Computed values

We ran HSE06 on Ir3Sn7 [Im-3m, no. 229] (r2SCAN structure) (remark: its Fermi surface is small, so slight doping could change this greatly) and found that its ρλ at constant λ is 347 ×10⁻¹⁶ Ω m².
We ran RPBE//rev-vdW-DF2 on SiBr2I* → SiBr2* + I* on the Si-terminated TaSi2(10-12) surface (remark: not checked against measurements; the surface itself rearranges) and found that its reaction energy at infinite separation of the adsorbed species is -0.16 eV.
We ran r2SCAN on V_O with added H near the a-Al2O3/a-InGaZn4O7 interface (0.2 Å into the amorphous InGaZn4O7 from interface 2) (remark: one site in one model; a lower structure may be missing; the passivant doesn't stay bonded at the defect; includes a wider rearrangement of the stack; not checked against measurements) and found that its H binding energy with E_F at the valence band edge of a-InGaZn4O7 (free-atom reference, positive = bound) is 4.70 eV, its H binding energy with E_F at midgap of a-InGaZn4O7 (free-atom reference, positive = bound) is 4.03 eV and its H binding energy with E_F at the conduction band edge of a-InGaZn4O7 (free-atom reference, positive = bound) is 3.37 eV.
We ran harmonic transition-state theory on optB88-vdW//rev-vdW-DF2 on bond scission in adsorbed CC(O)CCO to give 2 CCO* on Mo(321) (remark: the same calculation in rev-vdW-DF2 missed its lab check on barriers) and found that its lg(k_fwd/s⁻¹) at 200 °C is 3.1, its lg(k_fwd/s⁻¹) at 300 °C is 5.1, its lg(k_fwd/s⁻¹) at 400 °C is 6.4 and its 300 °C reverse rate constant per site at unit coverages, log10(k/s⁻¹) is 0.2.